Calculated properties

CdAs₂ [I4₁22], +1.6% uniaxial strain along [001]; DFT-PBEsol; V/N: 24.6 Å3/atom